B3LYP-D4/C-PCM with 12 explicit outer waters gives [Ta(C5H7O2)(OH)4] dissolved in water (octahedral, singlet, ligand bound by 2 carbonyl O; ligand, in any protonation state: acetylacetonate) a mean bond length from Ta to the ligand's carbonyl O of 2.118 Å, a mean Ta–OH bond distance of 1.948 Å, a nHB donated to outer-shell waters of 3 and a number of hydrogen bonds donated to the solute by outer-shell water molecules of 4.